Calculated properties

We ran harmonic transition-state theory on r²SCAN+rVV10//rev-vdW-DF2 on SiBr3I* dissociation to SiBr3* + I* over Si-terminated TiSi(210) (lattice constants b < c < a) (remark: the same calculation in rev-vdW-DF2 missed its lab check on barriers; it probably has a faster way to split; DFT didn't follow the whole path) and found that its log10 of the forward rate constant in s⁻¹ (200 °C) is 10.3, its log10 of the forward rate constant in s⁻¹ (300 °C) is 10.7, its log10 of the forward rate constant in s⁻¹ (400 °C) is 11.0, its log10 of the backward rate constant in s⁻¹ (300 °C, per site at unit coverages) is -5.9 and its log10 of the reaction probability per collision from the gas (300 °C) is 0.0.

When *CH2CO → *CH2C + *O over Pt(111) is calculated with harmonic transition-state theory on optB88-vdW//rev-vdW-DF2 (remark: the same calculation in rev-vdW-DF2 missed its lab check on barriers), the log10 of the forward rate constant in s⁻¹ (200 °C) is -11.8, the log10 of the forward rate constant in s⁻¹ (300 °C) is -7.6, the log10 of the forward rate constant in s⁻¹ (400 °C) is -4.7, the log10 of the backward rate constant in s⁻¹ (300 °C, per site at unit coverages) is -0.2 and the log10 of the reaction probability per collision from the gas (300 °C) is -9.6.

When the reaction Mo(N(CH3)2)(NH)* → Mo(N(CH3)2)* + NH* on Mo/N-terminated β-Mo2N(001) is calculated with harmonic transition-state theory on r²SCAN+rVV10//rev-vdW-DF2 (remark: the same calculation in rev-vdW-DF2 missed its lab check on barriers), the log10 of the forward rate constant in s⁻¹ (200 °C) is -2.9, the log10 of the forward rate constant in s⁻¹ (300 °C) is -0.1, the log10 of the forward rate constant in s⁻¹ (400 °C) is 1.9 and the log10 of the backward rate constant in s⁻¹ (300 °C, per site at unit coverages) is 7.4.

When cyclo[C(CH2)CHCHCHCH]* → cyclo[C(CH)CHCHCHCH]* + H* on Ru(0001) is calculated with harmonic transition-state theory on rev-vdW-DF2 (remark: this method missed its lab check on barriers), the log10 of the forward rate constant in s⁻¹ (200 °C) is 6.9, the log10 of the forward rate constant in s⁻¹ (300 °C) is 7.9, the log10 of the forward rate constant in s⁻¹ (400 °C) is 8.7, the log10 of the backward rate constant in s⁻¹ (300 °C, per site at unit coverages) is 8.1 and the log10 of the reaction probability per collision from the gas (300 °C) is 0.0.

We ran harmonic transition-state theory on r²SCAN+rVV10//rev-vdW-DF2 on the surface dissociation step IrI2* + * → IrI* + I* on Al/Ir-terminated IrAl(110) (remark: the same calculation in rev-vdW-DF2 missed its lab check on barriers) and found that its log10 of the forward rate constant in s⁻¹ (200 °C) is 4.8, its log10 of the forward rate constant in s⁻¹ (300 °C) is 6.2, its log10 of the forward rate constant in s⁻¹ (400 °C) is 7.1 and its log10 of the backward rate constant in s⁻¹ (300 °C, per site at unit coverages) is 10.6.

When *CH3N(CH)CH2CN(CH3)CH3 → *CH3N(CH)CH2CN(CH2)CH3 + *H over Co(0001) is calculated with harmonic transition-state theory on optB88-vdW//rev-vdW-DF2 (remark: the same calculation in rev-vdW-DF2 missed its lab check on barriers), the log10 of the forward rate constant in s⁻¹ (200 °C) is 4.3, the log10 of the forward rate constant in s⁻¹ (300 °C) is 5.8, the log10 of the forward rate constant in s⁻¹ (400 °C) is 6.9 and the log10 of the backward rate constant in s⁻¹ (300 °C, per site at unit coverages) is 5.5.

When the reaction SiBr2Cl* → SiBr2* + Cl* on Si-terminated Mo5Si3(110) is calculated with harmonic transition-state theory on rev-vdW-DF2 (remark: this method missed its lab check on barriers; further bonds break past the saddle), the log10 of the forward rate constant in s⁻¹ (200 °C) is 10.6, the log10 of the forward rate constant in s⁻¹ (300 °C) is 10.9, the log10 of the forward rate constant in s⁻¹ (400 °C) is 11.2 and the log10 of the backward rate constant in s⁻¹ (300 °C, per site at unit coverages) is 3.2.

We ran harmonic transition-state theory on RPBE//rev-vdW-DF2 on the reaction Mo(C6H6)* → Mo(cyclo[CCHCHCHCHCH])* + H* on Mo(321) (remark: the barrier may be far too high, as the path may not begin at the reactant's lowest pose) and found that its log10 of the forward rate constant in s⁻¹ (200 °C) is 7.5, its log10 of the forward rate constant in s⁻¹ (300 °C) is 8.6, its log10 of the forward rate constant in s⁻¹ (400 °C) is 9.4 and its log10 of the backward rate constant in s⁻¹ (300 °C, per site at unit coverages) is 4.4.

We ran harmonic transition-state theory on optB88-vdW//rev-vdW-DF2 on the reaction CH2CH* + O* → CH2C* + OH* on Ir(211) (remark: the same calculation in rev-vdW-DF2 missed its lab check on barriers) and found that its log10 of the forward rate constant in s⁻¹ (200 °C, per site at unit coverages) is -4.2, its log10 of the forward rate constant in s⁻¹ (300 °C, per site at unit coverages) is -1.2, its log10 of the forward rate constant in s⁻¹ (400 °C, per site at unit coverages) is 0.8 and its log10 of the backward rate constant in s⁻¹ (300 °C, per site at unit coverages) is 0.4.

We ran harmonic transition-state theory on r²SCAN+rVV10//rev-vdW-DF2 on the elementary step CH3C(CH2)NC(CH3)NC(CH2)CH3* → CH3C(CH2)NC(CH3)NCCH3* + CH2* on Ni-terminated δ-phase Ni2Si(100) (b < a < c setting) (remark: the same calculation in rev-vdW-DF2 missed its lab check on barriers) and found that its log10 of the forward rate constant in s⁻¹ (200 °C) is -3.3, its log10 of the forward rate constant in s⁻¹ (300 °C) is -0.3, its log10 of the forward rate constant in s⁻¹ (400 °C) is 1.8 and its log10 of the backward rate constant in s⁻¹ (300 °C, per site at unit coverages) is 8.7.

When SiCl3CH3(ads) → CH3(ads) + SiCl3(ads) on Ni(111) is calculated with harmonic transition-state theory on r²SCAN+rVV10//rev-vdW-DF2 (remark: the same calculation in rev-vdW-DF2 missed its lab check on barriers; the path may rise further; only an estimate, as no saddle converged; further bonds break past the saddle), the log10 of the forward rate constant in s⁻¹ (200 °C) is 9.0, the log10 of the forward rate constant in s⁻¹ (300 °C) is 9.5, the log10 of the forward rate constant in s⁻¹ (400 °C) is 9.8, the log10 of the backward rate constant in s⁻¹ (300 °C, per site at unit coverages) is 2.3 and the log10 of the reaction probability per collision from the gas (300 °C) is -1.4.

We ran harmonic transition-state theory on optB88-vdW//rev-vdW-DF2 on the reaction CH3F* → CH3* + F* on Al/Ni-terminated NiAl(110) (remark: the same calculation in rev-vdW-DF2 missed its lab check on barriers) and found that its log10 of the forward rate constant in s⁻¹ (200 °C) is 7.1, its log10 of the forward rate constant in s⁻¹ (300 °C) is 8.2, its log10 of the forward rate constant in s⁻¹ (400 °C) is 8.9, its log10 of the backward rate constant in s⁻¹ (300 °C, per site at unit coverages) is -1.0 and its log10 of the reaction probability per collision from the gas (300 °C) is -4.0.

We ran harmonic transition-state theory on rev-vdW-DF2 on RhO(CH2CHCHCH2)(ads) → RhO(ads) + CH2CHCHCH2(ads) on Rh(111) (remark: this method missed its lab check on barriers; close to its periodic image, so may depend on the cell's size) and found that its log10 of the forward rate constant in s⁻¹ (200 °C) is 7.0, its log10 of the forward rate constant in s⁻¹ (300 °C) is 8.0, its log10 of the forward rate constant in s⁻¹ (400 °C) is 8.6 and its log10 of the backward rate constant in s⁻¹ (300 °C, per site at unit coverages) is 10.2.

We ran harmonic transition-state theory on r²SCAN+rVV10//rev-vdW-DF2 on the reaction Ru(acac)2* → Ru(CH3C(O)CC(CH3)O)(acac)* + H* on Ru/Si-terminated CsCl-type RuSi(110) (acac: acetylacetonate) (remark: the same calculation in rev-vdW-DF2 missed its lab check on barriers) and found that its log10 of the forward rate constant in s⁻¹ (200 °C) is -8.4, its log10 of the forward rate constant in s⁻¹ (300 °C) is -4.7, its log10 of the forward rate constant in s⁻¹ (400 °C) is -2.0 and its log10 of the backward rate constant in s⁻¹ (300 °C, per site at unit coverages) is -2.0.

When the reaction Ti(CH3)2Cp2* → Ti(CH3)Cp2* + CH3* on Si-terminated C49-TiSi2(021) (axes a < c < b) is calculated with harmonic transition-state theory on RPBE//rev-vdW-DF2 (remark: only an estimate, as no saddle converged), the log10 of the forward rate constant in s⁻¹ (200 °C) is 4.2, the log10 of the forward rate constant in s⁻¹ (300 °C) is 5.5, the log10 of the forward rate constant in s⁻¹ (400 °C) is 6.5, the log10 of the backward rate constant in s⁻¹ (300 °C, per site at unit coverages) is -0.3 and the log10 of the reaction probability per collision from the gas (300 °C) is -13.2.

When the elementary step SiFI* + * → SiF* + I* on tetragonal WSi2(112) with Si termination is calculated with harmonic transition-state theory on rev-vdW-DF2 (remark: this method missed its lab check on barriers; the saddle is mainly another motion than the bond's breaking), the log10 of the forward rate constant in s⁻¹ (200 °C) is 11.8, the log10 of the forward rate constant in s⁻¹ (300 °C) is 11.8 and the log10 of the forward rate constant in s⁻¹ (400 °C) is 11.9.